{"compound": "Si(100)-2×1 with both atoms of every dimer capped by a single H", "system": "reaction Si-H* + SiHCl3 → Si-SiHCl2* + HCl (ligand exchange on a hydrogen-ended surface), 1.18 nm² cell", "method": "ωB97M-V//r2SCAN+rVV10", "remark": "not checked against measurements", "adsorption energy before reaction (negative if bound) [eV]": -0.36, "reaction energy (from the separated reactants to the separated products) [eV]": 0.55, "reaction energy (from the separated reactants to the adsorbed products, before desorption) [eV]": 0.36, "desorption energy of the gaseous product [eV]": 0.19}
{"compound": "a-SiO2 (4.1 OH/nm²)", "system": "reaction O-H* + SiH3Me → O-SiH2Me* + H2 (first ligand exchange), 1.45 nm² cell", "method": "HSE06-D3(BJ)//r2SCAN+rVV10 with a CCSD(T) cluster correction", "remark": "not checked against measurements; one patch of a glass that a learned potential made", "adsorption energy before reaction (negative if bound) [eV]": -0.56, "reaction energy (from the separated reactants to the separated products) [eV]": -1.16, "reaction energy (from the separated reactants to the adsorbed products, before desorption) [eV]": -1.21, "desorption energy of the gaseous product [eV]": 0.05}